First-principles data

When the point defect Mn_Ru in RuNiSi₄ [P4/mmm] (1 out of 4) is calculated with DFT (LDA), the DOS near EF (about ±0.4 eV) is 0.436 states/eV per atom, the spin polarisation near the Fermi level is -6.93 %, the total spin moment per cell is 0.759 Bohr magnetons and the maximum site-projected spin moment is 0.655 Bohr magnetons.

When the point defect Pt_Ni (16-fold site) in AuBe5-type HfNi₅ (1 out of 20) is calculated with DFT-PBEsol (remark: doubtful), the DOS near EF (about ±0.4 eV) is 1.053 states/eV per atom.

We ran DFT-PBE on PtCu4Al2 [R3m] and found that its DOS near EF (about ±0.4 eV) is 0.339 states/eV per atom.

When Hf substituting for Zr in rock-salt ZrN [Fm-3m] (1 in 16) is calculated with r2SCAN+SOC, the DOS near EF (about ±0.4 eV) is 0.309 states/eV per atom.

We ran optB88-vdW on the neutral point defect V_S (site 1 of 6) in HfNbSnS₆ [P3m1] (36-atom host supercell) and found that its DOS near EF (about ±0.4 eV) is 0.269 states/eV per atom.

When the point defect Na_K in KNi₂Se₂ [I4/mmm] (1 out of 5) is calculated with DFT-PBE, the DOS near EF (about ±0.4 eV) is 1.050 states/eV per atom.

When Si₄CGe₃ [R3m] is calculated with MS2, the DOS near EF (about ±0.4 eV) is 0.061 states/eV per atom.

When the neutral point defect Se_Te in Hf₂SSe₂Te [P3m1] (24-atom host supercell) is calculated with r2SCAN+D3(BJ) (remark: doubtful), the DOS near EF (about ±0.4 eV) is 0.090 states/eV per atom.

We ran DFT-PBE on the point defect Sn_W (next to 3 Ge and 7 Si) in W₂Mo₂Ge₃Si₅ [Amm2] (x_Sn = 16.7%) and found that its DOS near EF (about ±0.4 eV) is 0.287 states/eV per atom.

When the neutral point defect Ge_Se in GeSb₂Se₂Te₂ [R3̄m] (28-atom host supercell) is calculated with DFT-PBEsol, the DOS near EF (about ±0.4 eV) is 0.381 states/eV per atom.

We ran DFT-r2SCAN on CoNi₃O₆ [R3] and found that its DOS near EF (about ±0.4 eV) is 0.342 states/eV per atom, its spin polarisation near the Fermi level is 97.23 % and its maximum site-projected spin moment is 1.247 Bohr magnetons.

When the neutral point defect Ta_Hf (site 2 of 2) in Hf₂TaS₅Se [P3m1] (36-atom host supercell) is calculated with DFT-PBE, the DOS near EF (about ±0.4 eV) is 0.303 states/eV per atom.